DFT results

Formula	Symmetry	Method	Result
alpha-(O$_2$)AuF$_6$	-	r2SCAN+rVV10	O-site μ$_{spin}$ magnitude (incl. SOC) 0.29 Bohr magnetons; net spin magnetisation including spin-orbit coupling 1.01 μB per formula unit
ScCo2Sn	P63/mmc	r²SCAN	unscreened plasma frequency 2.12 eV; rms electron group velocity at E$_F$ 2.34 ×10⁵ m/s; ρ·λ 28.6 ×10⁻¹⁶ Ω m²; smallest intraband plasma frequency 1.91 eV; max. plasma freq. 2.50 eV; ρλ along the most favorable axis 19.4 ×10⁻¹⁶ Ω m²
Ca$_6$Sb$_3$P	P2$_1$/c	r2SCAN+rVV10 shifted to the HSE06 gap	refractive index at 17° from [001] at a wavelength of 589 nm 3.73; n (λ = 589 nm, E at 18° to a) 3.99; refractive index along the b axis at 589 nm 4.10
Y$_4$CO$_2$N	I4/mmm	r²SCAN	interband part of Im ε(ω) at a photon energy of 0.5 eV 4.3; interband part of Im ε(ω) at a photon energy of 0.75 eV 4.0; interband part of Im ε(ω) at a photon energy of 1 eV 5.0; interband part of Im ε(ω) at a photon energy of 1.25 eV 3.8; interband part of Im ε(ω) at a photon energy of 1.5 eV 3.4; interband part of Im ε(ω) at a photon energy of 2 eV 5.2
SrCo4As12	Im-3	r²SCAN	electric field gradient asymmetry η at the arsenic nucleus 0.49; magnitude of the As quadrupole coupling constant 92.2 MHz; position of the highest-frequency peak in the arsenic NQR spectrum 47.9 MHz
Cs6SrCl8	R-3	r2SCAN+rVV10	magnitude of the Sr quadrupole coupling constant 4.64 MHz; position of the highest-frequency peak in the strontium NQR spectrum 0.774 MHz
Hf$_3$Rh$_2$Au$_3$	P$\bar{6}$2m	r²SCAN	bare Drude plasma energy 3.54 eV; lowest principal unscreened plasma frequency 3.04 eV; lowest bulk plasmon energy 12.66 eV; Q$_{LSP}$ (−ε′/ε″) at 633 nm 0.08; solar absorptance of an opaque sample 43 %; T$_{lum}$ (film thickness 10 nm) 32 %
ZrZnSi	Pnma	r²SCAN	R(450 nm) 47 %; R(550 nm) 51 %; R(633 nm) 53 %; R(650 nm) 53 %
Ag$_4$Zn$_8$In	Pmm2	r²SCAN	average volume per atom 16 Å^3/atom
SrCaCuO$_3$	C2/m	r²SCAN	pressure derivative of the band gap 0.5 meV/GPa; calculated band gap volume deformation potential -0.05 eV; calculated logarithmic volume derivative of the minimum direct bandgap -0.14 eV; slope of ln(magnetic moment) vs. ln(volume) 0.15; bulk modulus −V(∂P/∂V) 113 GPa
Sr$_5$As$_2$OS	P4/mmm	r2SCAN+rVV10	bulk modulus B 51 GPa
Ba$_2$SI$_2$	R$\bar{3}$m	r2SCAN+rVV10	electron DOS mass m$_{de}$ 3.4 mₑ; effective density of states for electrons at T = 300 K 1.6e+20 per cm³; spacing of the two lowest CBs 1.52 eV; hole effective mass 1.2 mₑ; density-of-states mass m$_d$* for holes 1.2 mₑ; effective density of states in the valence band at 300 K 3.4e+19 per cm³